Compound  System  Theory  Remark  Infrared band strength per cell for out-of-plane polarisation [km/mol]
otherwise H-saturated Si(110) surface  band of the bend of SiH bonded to Ge and two Si (2 modes per cell) at the reacting site before the step Si2H6(g) → Si2H5* + H* (at two bonded surface atoms (bare Ge and bare Ge)), cell covering 1.3 square nanometres  r²SCAN+rVV10  not checked against measurements; this method's intensities are noisy on Si and Ge, and weak ones by twofold or more  1.6
α-quartz SiO2(0001) with 9.7 geminal silanols per nm²  band of the bend of OH bonded to Si (the higher in wavenumber of 2 such; 7 modes per cell), cell covering 1.4 square nanometres  r²SCAN+rVV10  not checked against measurements  26